Calculated properties

adsorbate-free W(110), surface W atom (bonded to 10 W, and to N of the adsorbate; level with the adsorbate-free surface's top heavy atom; one of 2 alike) beside the adsorbed product of the step N2H4 → NHNH2* + H* (N2H4 dissociates at a bond to H), adsorbate coverage of 0.88 per nm²
functional: r2SCAN ΔSCF on r2SCAN+rVV10 geometries
remark: its lab check passed, but had no case like this; the product may have lower forms
W 4f7/2 binding energy (referenced to the Fermi level, calibrated to one measured line): 31.22 eV
W 4f7/2 relative binding energy (substrate line set to zero): -0.17 eV
W 4f7/2 XPS shift due to initial-state effects, measured from the substrate's own peak: -0.04 eV
final-state contribution to the W 4f7/2 core-level shift relative to the substrate peak: -0.13 eV